{"compound": "LuWO4", "space_group": "C2/c", "method": "BEEF-vdW", "DOS within ~0.4 eV of EF [states/eV per atom]": 0.486}
{"compound": "Mo3NbSe8", "space_group": "No. 187", "method": "r2SCAN+D3(BJ)", "DOS within ~0.4 eV of EF [states/eV per atom]": 0.222}
{"compound": "MgCaP2Te5Se", "space_group": "No. 1", "method": "rev-vdW-DF2", "conduction-band effective mass [m₀]": 0.66}
{"compound": "Al4CdAs4S", "space_group": "No. 160", "system": "Ge(Al) center (site 3 of 4), 1 of 16 replaced", "method": "optB86b-vdW", "remark": "doubtful: it includes the strain energy of another functional's geometry", "ΔE_sub [eV]": 1.66}
{"compound": "CoIr2Ru(110) slab", "space_group": "No. 123", "system": "3.8 Å thick", "method": "DFT (PBEsol)", "DOS within ~0.2 eV of EF [states/eV per atom]": 1.762, "spin polarization near the Fermi level [%]": -18.68, "largest atomic spin magnetic moment [μB]": 1.371}
{"compound": "AlZnYLa", "space_group": "No. 216", "method": "DFT (r2SCAN)", "cell length a [angstrom]": 7.399}
{"compound": "Cu8Pt2Rh", "space_group": "No. 12", "system": "neutral C(i) center, 33-atom cell, μi = μi(pure element)", "method": "DFT (PBEsol)", "ΔEf [eV]": 1.79}
{"compound": "AuCuRb2Cl2Br4(100) slab", "space_group": "No. 139", "system": "11.1 Å thick", "method": "DFT (PBEsol)", "calculated minimum direct band gap [eV]": 0.485}
{"compound": "Rh3La2Ge", "space_group": "No. 166", "system": "In(Ge) center, 1 of 4 replaced", "method": "DFT (r2SCAN)", "cell length a [angstrom]": 5.764, "c-axis length [angstrom]": 12.10, "average distance from the dopant site to its 6 nearest neighbors [angstrom]": 2.702, "per-atom volume change ΔV/V0 [%]": 1.972}
{"compound": "RuFrF6", "space_group": "No. 166", "system": "neutral V(F) center, 24-atom supercell", "method": "DFT (PBEsol)", "remark": "doubtful", "calculated widest gap in the density of states around EF [eV]": 0.667}
{"compound": "RuKTeO6(11-20) slab", "space_group": "No. 149", "system": "10.4 Å thick", "method": "hybrid DFT (HSE06)", "remark": "not the ground state", "IP [eV]": 7.18}
{"compound": "NpAsTe(100) slab", "space_group": "No. 129", "system": "10.1 Å thick", "method": "DFT-LDA", "electron work function [eV]": 4.25}